Calculations on HgCs₂B₉Se₉ (P-1, #2) with r²SCAN with spin–orbit coupling yield a VB spin splitting of 0.00 meV, a valence-band spin-splitting strength αv of 0.00 eV Å, a spin splitting ΔCB of 0.00 meV and a CB spin-splitting coefficient α of 0.00 eV Å.
Calculations on Sr₅Si₂N₆ (C2/c, #15) with r²SCAN with spin–orbit coupling yield a VB spin splitting of 0.00 meV, a valence-band spin-splitting strength αv of 0.00 eV Å, a spin splitting ΔCB of 0.00 meV and a CB spin-splitting coefficient α of 0.00 eV Å.
Calculations on Li8Bi2PdO10 (C2/m) with r²SCAN with spin–orbit coupling yield a VB spin splitting of 0.00 meV, a valence-band spin-splitting strength αv of 0.00 eV Å, a spin splitting ΔCB of 0.00 meV and a CB spin-splitting coefficient α of 0.00 eV Å.
With r²SCAN with spin–orbit coupling, we obtain for PtNa₃F₇ (Cm, #8) a VB spin splitting of 4 meV and a spin splitting ΔCB of 0.00 meV.
With r²SCAN with spin–orbit coupling, we obtain for HfBa₄S₆ (R-3c, #167) a VB spin splitting of 0.00 meV, a valence-band spin-splitting strength αv of 0.00 eV Å, a spin splitting ΔCB of 0.00 meV and a CB spin-splitting coefficient α of 0.00 eV Å.
With r²SCAN with spin–orbit coupling, we obtain for Ag₂P₃ (C2/m, #12) a VB spin splitting of 0.00 meV, a valence-band spin-splitting strength αv of 0.00 eV Å, a spin splitting ΔCB of 0.00 meV and a CB spin-splitting coefficient α of 0.00 eV Å.
Calculations on InTlCs₂Cl₆ (Fm-3m, #225) with r²SCAN with spin–orbit coupling yield a VB spin splitting of 0.00 meV, a valence-band spin-splitting strength αv of 0.00 eV Å, a spin splitting ΔCB of 0.00 meV and a CB spin-splitting coefficient α of 0.00 eV Å.
Calculations on Rb3NbPo2Se2 (Fmm2) with r²SCAN with spin–orbit coupling yield a VB spin splitting of 7 meV, a valence-band spin-splitting strength αv of 0.07 eV Å, a spin splitting ΔCB of 6 meV and a CB spin-splitting coefficient α of 0.19 eV Å.
With r²SCAN with spin–orbit coupling, we obtain for RhTlF₆ (C2/m, #12) a VB spin splitting of 0.00 meV, a valence-band spin-splitting strength αv of 0.00 eV Å, a spin splitting ΔCB of 0.00 meV and a CB spin-splitting coefficient α of 0.00 eV Å.
Calculations on AgMgRhCl6 (P-31c) with r²SCAN with spin–orbit coupling yield a VB spin splitting of 0.00 meV, a valence-band spin-splitting strength αv of 0.00 eV Å, a spin splitting ΔCB of 0.00 meV and a CB spin-splitting coefficient α of 0.00 eV Å.
With r²SCAN with spin–orbit coupling, we obtain for CePbK₂S₄ (P2/m, #10) a VB spin splitting of 0.00 meV, a valence-band spin-splitting strength αv of 0.00 eV Å, a spin splitting ΔCB of 0.00 meV and a CB spin-splitting coefficient α of 0.00 eV Å.
With r²SCAN with spin–orbit coupling, we obtain for LaAsS (Pnma) a VB spin splitting of 0.00 meV, a valence-band spin-splitting strength αv of 0.00 eV Å, a spin splitting ΔCB of 0.00 meV and a CB spin-splitting coefficient α of 0.00 eV Å.
Calculations on NbO(AsO4) (Pna21) with r²SCAN with spin–orbit coupling yield a VB spin splitting of 0.00 meV and a spin splitting ΔCB of 3 meV.
Calculations on Cs2B12Br12 (R-3) with r²SCAN with spin–orbit coupling yield a VB spin splitting of 0.00 meV, a valence-band spin-splitting strength αv of 0.00 eV Å, a spin splitting ΔCB of 0.00 meV and a CB spin-splitting coefficient α of 0.00 eV Å.
Calculations on YCuMg30O32 (P4/mmm) with r²SCAN with spin–orbit coupling yield a VB spin splitting of 0.00 meV, a valence-band spin-splitting strength αv of 0.00 eV Å, a spin splitting ΔCB of 0.00 meV and a CB spin-splitting coefficient α of 0.00 eV Å.
With r²SCAN with spin–orbit coupling, we obtain for MoLa₃N₅ (I4/mcm, #140) a VB spin splitting of 0.00 meV, a valence-band spin-splitting strength αv of 0.00 eV Å, a spin splitting ΔCB of 0.00 meV and a CB spin-splitting coefficient α of 0.00 eV Å.
With r²SCAN with spin–orbit coupling, we obtain for Ca₆N₃ICl₂ (P-3m1, #164) a VB spin splitting of 0.00 meV, a valence-band spin-splitting strength αv of 0.00 eV Å, a spin splitting ΔCB of 0.00 meV and a CB spin-splitting coefficient α of 0.00 eV Å.
Calculations on C16H8S3 (Pmn21) with r²SCAN with spin–orbit coupling yield a VB spin splitting of 0.00 meV and a spin splitting ΔCB of 0.00 meV.
With r²SCAN with spin–orbit coupling, we obtain for C₁₈H₂₆N₆O₁₀ (P-1, #2) a VB spin splitting of 0.00 meV, a valence-band spin-splitting strength αv of 0.00 eV Å, a spin splitting ΔCB of 0.00 meV and a CB spin-splitting coefficient α of 0.00 eV Å.
Calculations on Sr₃B₂S₆ (C2/m, #12) with r²SCAN with spin–orbit coupling yield a VB spin splitting of 0.00 meV, a valence-band spin-splitting strength αv of 0.00 eV Å, a spin splitting ΔCB of 0.00 meV and a CB spin-splitting coefficient α of 0.00 eV Å.
With r²SCAN with spin–orbit coupling, we obtain for Ba₃GeS₅ (I4/mcm, #140) a VB spin splitting of 0.00 meV, a valence-band spin-splitting strength αv of 0.00 eV Å, a spin splitting ΔCB of 0.00 meV and a CB spin-splitting coefficient α of 0.00 eV Å.
Calculations on ScLiOSe (I-4m2, #119) with r²SCAN with spin–orbit coupling yield a VB spin splitting of 0.00 meV and a spin splitting ΔCB of 0.00 meV.
Calculations on C21H24O8S2 (P1) with r²SCAN with spin–orbit coupling yield a VB spin splitting of 0.00 meV and a spin splitting ΔCB of 0.00 meV.
Calculations on FrSbS₂ (C2/c, #15) with r²SCAN with spin–orbit coupling yield a VB spin splitting of 0.00 meV, a valence-band spin-splitting strength αv of 0.00 eV Å, a spin splitting ΔCB of 0.00 meV and a CB spin-splitting coefficient α of 0.00 eV Å.
Calculations on C₁₆H₁₇IN₂O₃ (P-1, #2) with r²SCAN with spin–orbit coupling yield a VB spin splitting of 0.00 meV, a valence-band spin-splitting strength αv of 0.00 eV Å, a spin splitting ΔCB of 0.00 meV and a CB spin-splitting coefficient α of 0.00 eV Å.
Calculations on C₁₃H₈Br₃CuN₂O (Pc, #7) with r²SCAN with spin–orbit coupling yield a VB spin splitting of 56 meV and a spin splitting ΔCB of 0.00 meV.
With r²SCAN with spin–orbit coupling, we obtain for HfZnCa₂S₅ (Cmc2₁, #36) a VB spin splitting of 0.00 meV, a valence-band spin-splitting strength αv of 0.06 eV Å and a spin splitting ΔCB of 0.00 meV.
With r²SCAN with spin–orbit coupling, we obtain for PbTlRbF₄ (I4mm, #107) a VB spin splitting of 13 meV, a valence-band spin-splitting strength αv of 0.19 eV Å and a spin splitting ΔCB of 56 meV.
Calculations on Ba3In2TeO9 (P-3m1) with r²SCAN with spin–orbit coupling yield a VB spin splitting of 0.00 meV, a valence-band spin-splitting strength αv of 0.00 eV Å, a spin splitting ΔCB of 0.00 meV and a CB spin-splitting coefficient α of 0.00 eV Å.
With r²SCAN with spin–orbit coupling, we obtain for Na₂BaMgP₂O₈ (P-3m1, #164) a VB spin splitting of 0.00 meV, a valence-band spin-splitting strength αv of 0.00 eV Å, a spin splitting ΔCB of 0.00 meV and a CB spin-splitting coefficient α of 0.00 eV Å.
With r²SCAN with spin–orbit coupling, we obtain for Ba2InTaS6 (P21/c) a VB spin splitting of 0.00 meV, a valence-band spin-splitting strength αv of 0.00 eV Å, a spin splitting ΔCB of 0.00 meV and a CB spin-splitting coefficient α of 0.00 eV Å.
Calculations on In₅Bi₃O₁₂ (Ia-3d, #230) with r²SCAN with spin–orbit coupling yield a VB spin splitting of 0.00 meV, a valence-band spin-splitting strength αv of 0.00 eV Å, a spin splitting ΔCB of 0.00 meV and a CB spin-splitting coefficient α of 0.00 eV Å.